With r²SCAN, we obtain for Co2InBi2 [P2_1/m] (remark: doubtful) a density of states within about 0.2 eV of the Fermi level of 0.752 states/eV per atom.

Calculations on ZrTi2Nb6 [C2/m] with HISS yield a density of states within about 0.2 eV of the Fermi level of 0.969 states/eV per atom.